Simulation summary

Ra2CaOsO6 (space group Fm-3m) was studied in DFT-r2SCAN, where its R at λ = 450 nm equals 21 %, its R at λ = 550 nm equals 18 %, its R at λ = 633 nm equals 16 % and its R at λ = 650 nm equals 15 %. Within DFT-r2SCAN, LaMn$_6$Al$_6$ (space group Imm2) is found to have a mean Bader charge on lanthanum atoms of 1.29 e, a mean Bader charge on manganese atoms of -0.43 e and a mean Bader charge on aluminum atoms of 0.22 e. Ti$_2$NiSb (space group P2$_1$/m) was studied in DFT-r2SCAN (remark: metallic, and in good metals electrons carry most of the heat), where its bulk-to-shear modulus ratio equals 2.34, its v$_l$ equals 5.48 km s⁻¹, its transverse elastic wave velocity v$_t$ equals 2.86 km s⁻¹, its Debye-averaged speed of sound equals 3.20 km s⁻¹, its Debye temperature T$_D$ equals 370 K and its amorphous limit of the lattice thermal conductivity equals 0.94 W/m·K. Within DFT-r2SCAN, Sr$_2$Pd$_4$GaSi$_3$ (space group P$\bar{4}$m2) (remark: metallic, and in good metals electrons carry most of the heat) is found to have a bulk-to-shear modulus ratio of 2.86, a v$_l$ of 4.73 km s⁻¹, a transverse elastic wave velocity v$_t$ of 2.31 km s⁻¹, a Debye-averaged speed of sound of 2.60 km s⁻¹, a Debye temperature T$_D$ of 291 K and an amorphous limit of the lattice thermal conductivity of 0.74 W/m·K. Ba$_2$Pd$_3$Zn (space group Pmm2) was studied in DFT-r2SCAN, where its average QTAIM atomic volume of Ba equals 27.1 Å3, its average QTAIM atomic volume of Pd equals 27.3 Å3 and its average QTAIM atomic volume of Zn equals 21.3 Å3. LuNiGa$_4$ (space group Cmcm) was studied in DFT-r2SCAN, where its volume equals 16.3 Å³ per atom. CuMnSe4 (space group P21/c) was studied in DFT-r2SCAN, where its plasma energy ħω_p equals 2.65 eV, its Fermi-surface rms average of v$_F$ equals 4.03 ×10⁵ m/s, its product of electrical resistivity ρ and carrier mean free path λ equals 28.8 ×10⁻¹⁶ Ω m², its ω$_p$,min equals 2.48 eV, its maximum plasma frequency equals 2.73 eV and its ρλ along the most favorable axis equals 27.0 ×10⁻¹⁶ Ω m². Within r2SCAN+rVV10, RbEuBr$_3$ (space group I4/mcm) is found to have an electric field gradient V$_{zz}$ at Rb of -3.36 ×10²¹ V/m², a rubidium electric field gradient (EFG) asymmetry parameter of 0.00, a magnitude of the Rb quadrupole coupling constant of 10.9 MHz, a highest zero-field quadrupole resonance frequency of the Rb nuclei of 5.43 MHz, an electric field gradient V$_{zz}$ at Eu of 1.62 ×10²¹ V/m² and a europium electric field gradient (EFG) asymmetry parameter of 0.00. Within r2SCAN+U shifted to the HSE06 gap, Ca$_3$CoMnO$_6$ (space group C2/c) is found to have a n(0) of 2.08, an electronic contribution to the dielectric constant of 4.34, a refractive index at 589 nm of 2.15, a double refraction at long wavelengths of 0.080, a birefringence Δn at 589 nm of 0.093 and an Abbe number of 21. RbNa$_2$ScI$_6$ (space group R3) was studied in r2SCAN+rVV10, where its formation energy equals -1.46 eV/atom. Within DFT-r2SCAN, double perovskite Sr$_2$AlTaO$_6$ (space group Fm$\bar{3}$m) is found to have an Al 3p orbital occupancy per atom of 0.7, a mean energy of the filled aluminum 3p states measured from the valence band edge of -4.14 eV, a Ta 5d orbital occupancy per atom of 2.5, a mean energy of the filled tantalum 5d states measured from the valence band edge of -3.85 eV, an O 2p orbital occupancy per atom of 5.1 and a mean energy of the filled oxygen 2p states measured from the valence band edge of -2.35 eV. Cs$_2$Sc$_2$NpTe$_6$ (space group C2/m) was studied in r2SCAN+rVV10, where its mean Bader charge on cesium atoms equals 0.78 e, its mean Bader charge on scandium atoms equals 1.71 e, its mean Bader charge on neptunium atoms equals 1.71 e and its mean Bader charge on tellurium atoms equals -1.11 e. C$_{10}$H$_{12}$N$_2$O$_5$S (space group P2$_1$) was studied in r2SCAN+rVV10 shifted to the HSE06 gap, where its n(0) equals 1.69, its electronic contribution to the dielectric constant equals 2.86, its refractive index at 589 nm equals 1.72, its double refraction at long wavelengths equals 0.127, its birefringence Δn at 589 nm equals 0.143 and its Abbe number equals 31. La$_3$PtGe (space group Pnma) was studied in DFT-r2SCAN, where its volume equals 29.8 Å³ per atom. Within r2SCAN + SOC, CsMgPS$_4$ (space group P2$_1$/m) is found to have an energy separation of the spin-split valence bands of 0.00 meV, a valence-band linear Rashba/Dresselhaus spin-splitting coefficient of 0.00 eV Å, a conduction-band spin splitting Δ$_c$ of 0.00 meV and a SOC-induced spin-splitting parameter α (conduction band) of 0.00 eV Å. LaScZn (space group P4/nmm) was studied in DFT-r2SCAN, where its optical dielectric constant (real part, 633 nm) equals -3.1 and its ε″(633 nm) equals 22. Within DFT-r2SCAN, NbNiPt$_5$ (space group P4/mmm) is found to have a shear modulus of 96.0 GPa, an E-modulus of 253 GPa, a Poisson's ratio σ of 0.32, a mass per unit volume of 17.2 g cm⁻³, a bulk modulus under hydrostatic loading of 231 GPa and a universal anisotropy of 0.67. Within r2SCAN+rVV10, Tl4Dy3BiS8 (space group R-3m) is found to have an electron DOS mass m$_{de}$ of 0.69 m0, an effective density of states in the conduction band at room temperature of 1.4e+19 per cm³, an energy separation between the two lowest conduction bands of 0.00 eV, a hole mass of 0.39 m0, a hole density-of-states effective mass of 0.42 m0 and an effective density of states in the valence band at room temperature of 6.7e+18 per cm³. Zr$_2$FeZn (space group P4/mmm) was studied in DFT-r2SCAN, where its Zr 4d orbital occupancy per atom equals 3.3, its Zr 4d-band center vs. E$_F$ (occupied states) equals -1.87 eV, its Fe 3d orbital occupancy per atom equals 6.8, its Fe 3d-band center vs. E$_F$ (occupied states) equals -1.79 eV, its Zn 3d orbital occupancy per atom equals 9.9 and its Zn 3d-band center vs. E$_F$ (occupied states) equals -7.33 eV. Within DFT-r2SCAN, Na3MnV2Se6 (space group C2/m) is found to have a volume of 21.0 Å³ per atom. Pb4GdSb3O13 (space group R3m) was studied in DFT-r2SCAN, where its Gd magnetic moment equals 6.84 Bohr magnetons. Na2YNpO6 (space group P21/c) was studied in DFT-r2SCAN, where its shortest Np–O bond length equals 2.01 Å, its shortest Y–O bond length equals 2.24 Å and its shortest Na–O bond length equals 2.37 Å. Sc$_2$NiIrIn$_4$ (space group Amm2) was studied in DFT-r2SCAN, where its color coordinate L* equals 77, its color coordinate a* equals 2, its yellowness (b*) equals 1 and its CIELAB chroma C* equals 2. Within DFT-r2SCAN, Cr$_2$AlC (space group R$\bar{3}$m) is found to have a plasma energy ħω_p of 1.45 eV, a Fermi-surface rms average of v$_F$ of 1.89 ×10⁵ m/s, a product of electrical resistivity ρ and carrier mean free path λ of 48.9 ×10⁻¹⁶ Ω m², an ω$_p$,min of 0.98 eV, a maximum plasma frequency of 1.64 eV and a ρλ along the most favorable axis of 39.5 ×10⁻¹⁶ Ω m².